A C atom (in C12H13Ru; bonded to 2 H and 2 C; one of 2 alike) of reacted (benzene)(1,3-cyclohexadiene)ruthenium (split into C12H13Ru (on Al and Ru) and H (on Ru)) on pristine RuAl(110) (surface coverage 1.00 nm⁻²) was studied in PBEsol ΔSCF on r2SCAN+rVV10 geometries (remark: not checked against measurements; other products may be lower; the hole is probably overscreened in this small cell; a charge-transfer final state, so the main line may lie higher), where its core-level C 1s binding-energy shift (relative to C bonded to 2 H and 2 C in gaseous Ru(C6H6)(chd), after adding the adsorbate-free surface's work function) equals 0.24 eV.